ωB97M-V//r2SCAN+rVV10 gives the reaction Zr(dmae)3* + F* → Zr vacancy + ZrF(dmae)3(g) (dmae = 2-dimethylaminoethoxide) at a top Zr atom (originally bonded to 6 F) on ZrF4 (β polymorph), (100) surface (1.54 nm² cell) (remark: not checked against measurements; a state may be metastable) an energy change on desorption of the etch product of 4.37 eV.

ωB97M-V//r2SCAN+rVV10 predicts that the reaction Pb(Me2amd)* + F* → Pb vacancy + PbF(Me2amd)(g) (Me2amd = N,N'-dimethylacetamidinate) at a top Pb atom (originally bonded to 7 F) on PbF2 (β polymorph), (111) surface (1.35 nm² cell) (remark: not checked against measurements; may include a rearrangement of the surface; the vacancy's form may be peculiar to r2SCAN+rVV10) has an energy change on desorption of the etch product of 2.25 eV.